DFT (r2SCAN) predicts that Mn2Se2S (P-1) has a ρ_calc of 4.88 g/cm^3, an energy relative to competing phases of 58 meV per atom, a cohesive energy of 3.69 eV atom⁻¹ and an electronic density of states at the Fermi level N(E_F) of 0.39 per eV per atom.

DFT (r2SCAN) predicts that Er5Rh2Zn2 (I4/mmm) has a ρ_calc of 9.94 g/cm^3, an energy relative to competing phases of 50 meV per atom and an electronic density of states at the Fermi level N(E_F) of 0.59 per eV per atom.

DFT (r2SCAN) predicts that CaCuH3 (Pm-3m) has a ρ_calc of 3.82 g/cm^3, an energy relative to competing phases of 42 meV per atom, a cohesive energy of 2.96 eV atom⁻¹ and an electronic density of states at the Fermi level N(E_F) of 0.04 per eV per atom.

DFT (r2SCAN) predicts that Ba2LaTaO6 (I4/m) has a ρ_calc of 7.09 g/cm^3 and a cohesive energy of 6.68 eV atom⁻¹.